compound	space group	system	method	result
Al1 Co2 Ir1	-	slab cut parallel to the (110) plane, thickness ≈ 7 Å	DFT-PBEsol	density of states within about 0.2 eV of the Fermi level 1.296 states/eV per atom; spin polarisation near the Fermi level -14.40 %; largest spin moment on one atom 0.658 μB
Ca1 Li2 Pb2 Y1	C2/m, monoclinic	-	vdW-DF2	density of states within about 0.4 eV of the Fermi level 0.411 states/eV per atom